Crystal	Symmetry	Case	Theory	Remark	Result
orthorhombic BiRh<sub>4</sub>Sb<sub>3</sub>Sr<sub>2</sub>	No. 21	neutral Sr vacancy defect (Vac<sub>Sr</sub>), calculated in a cell of 30 atoms	LDA	-	average DOS within approximately ±0.4 eV of the Fermi level 0.716 states/eV per atom
tetragonal MoNiTi<sub>2</sub>	No. 123	-	r²SCAN	-	average volume per atom 14.6 Å³ per atom
orthorhombic Ag<sub>5</sub>Au<sub>3</sub>Hf<sub>2</sub>	No. 38	-	PET-MAD-S 1.6 (machine-learned potential)	-	E<sub>f</sub> -0.11 eV per atom
Pt4NiGa	Cmmm	(100) surface, 7.8 Å film	r²SCAN	-	work function Φ 5.26 eV
orthorhombic Al<sub>4</sub>Au<sub>7</sub>Hf<sub>4</sub>Pt	No. 44	close dopant pair	MACE-MPA-0 (machine-learned potential)	-	pair interaction energy (negative = attractive) -0.038 eV
monoclinic Mo<sub>2</sub>SSe<sub>2</sub>Te	No. 8	-	r2SCAN+D3(BJ)	-	lattice constant a 27.21 Å; b-axis length 3.324 Å; lattice constant c 5.742 Å
orthorhombic Al<sub>3</sub>Ga<sub>3</sub>Zn<sub>2</sub>(010) surface	No. 71	film thickness 9.9 Å	optB88-vdW	doubtful: it includes the strain energy of another functional's geometry	surface energy γ 0.59 J m-2
BaZn	-	(110)-oriented film, t ≈ 11 Å, outermost Ba atoms replaced with La	MS-PBEl	-	average DOS within approximately ±0.2 eV of the Fermi level 0.855 states/eV per atom
rhombohedral MoS<sub>7</sub>SeTa<sub>3</sub>	No. 160	-	TASK	-	average DOS within approximately ±0.4 eV of the Fermi level 0.462 states/eV per atom
Cu3BiSe4	Pmn21	Zn substituting for Cu (site 1 of 2), 1 in 12	GGA-PBEsol	-	average DOS within approximately ±0.4 eV of the Fermi level 0.582 states/eV per atom
orthorhombic AlIn<sub>6</sub>Mg<sub>5</sub>(001) surface	No. 71	film thickness 6.8 Å	BEEF-vdW	-	average DOS within approximately ±0.2 eV of the Fermi level 0.587 states/eV per atom
tetragonal Bi<sub>2</sub>MoO<sub>6</sub>	No. 136	substitutional Ti impurity at the Bi site (Ti<sub>Bi</sub>), on 1 of 8 sublattice sites	GGA-PBEsol	doubtful: the moment doesn't fit the electron count, so bands are partly filled on this k-mesh	total spin magnetic moment of the cell 0.786 μB; largest local spin magnetic moment μ<sub>spin</sub> 0.186 μB
monoclinic BaO<sub>3</sub>RhSr(100) surface	No. 12	film thickness 19.6 Å	r²SCAN	-	computed E<sub>g</sub> 0.00 eV
monoclinic AsNSr<sub>2</sub>Zn(010) surface	No. 11	film thickness 6.0 Å	GGA-PBEsol	-	surface energy γ 1.01 J m-2
monoclinic Bi<sub>2</sub>F<sub>8</sub>Fe	No. 12	neutral Bi self-interstitial (Bi<sub>i</sub>), calculated in a cell of 33 atoms	r²SCAN	-	total spin magnetic moment of the cell 13 μB; largest local spin magnetic moment μ<sub>spin</sub> 3.615 μB
TlInF3	C2/m	(110) surface, 8.4 Å film	vdW-DF-cx	doubtful: it includes the strain energy of another functional's geometry	surface energy γ 0.34 J m-2
monoclinic NbSe<sub>4</sub>Sn<sub>2</sub>Te<sub>4</sub>Zr	No. 6	-	rev-vdW-DF2	-	average volume per atom 28.5 Å³ per atom
Sc2Ag2HfZrS8	C2/m	-	HSE06	-	E<sub>f</sub> -1.58 eV per atom
tetragonal InPt<sub>6</sub>W	No. 123	neutral Pt antisite on the W site (Pt<sub>W</sub>), calculated in a cell of 32 atoms	r²SCAN	-	mean outward relaxation of the nearest neighbours around the defect 0.055 Å; largest displacement magnitude among host-lattice atoms 0.060 Å
AuAgIn	P3m1	-	r2SCAN-L	doubtful	average DOS within approximately ±0.4 eV of the Fermi level 0.287 states/eV per atom
AlB3N2P2	Cm	sheet, 1 layer	HSE06+D3	-	computed E<sub>g</sub> 2.71 eV
TaVAl6	P4/mmm	Ge substituting for Al (next to 8 Al and 4 V), 8.33% Ge	mBEEF	-	average DOS within approximately ±0.4 eV of the Fermi level 0.309 states/eV per atom
ilmenite-type zinc metagermanate	No. 148	substitutional Rh impurity at the Ge site (Rh<sub>Ge</sub>), on 1 of 8 sublattice sites	r²SCAN	doubtful: the run may have ended in a false, metastable or unconverged electronic or spin state	largest local spin magnetic moment μ<sub>spin</sub> 0.508 μB
Zr7TaCo2Ni2	Cmm2	-	SOGGA11	doubtful: it includes the strain energy of another functional's geometry	E<sub>f</sub> -0.28 eV per atom